First-principles data

CH3CH2OH* + Cl* → CH3CH2O* + HCl* on Ru(0001) (5.9 Cl/nm² precoverage) (in-plane cell area 1.02 nm²) was studied in harmonic transition-state theory on rev-vdW-DF2 (remark: this method missed its lab check on clean surfaces' barriers), where its log10 of the forward rate constant in s⁻¹ (200 °C, per site at unit coverages) equals -5.5, its log10 of the forward rate constant in s⁻¹ (300 °C, per site at unit coverages) equals -2.4, its log10 of the forward rate constant in s⁻¹ (400 °C, per site at unit coverages) equals -0.2 and its log10 of the backward rate constant in s⁻¹ (300 °C, per site at unit coverages) equals 5.9. A defect pair of a gallium vacancy defect and a hydrogen interstitial defect in GaSb (charge -2, C3v symmetry, atom: the defect's H, with 1 Sb as neighbours) was studied in DFT-r2SCAN, where its on-site force constant (stiffest axis, with all other atoms held) equals 13.5 eV/Å², its on-site force constant (middle axis, with all other atoms held) equals 0.54 eV/Å², its on-site force constant (softest axis, with all other atoms held) equals 0.53 eV/Å² and its harmonic zero-point energy with H less that with D equals 48 meV.